DFT results

Sr3MnN3 (space group Cmcm, No. 63), zinc on the manganese site, 1 of 4 replaced by PBEsol => substitution energy 1.6 eV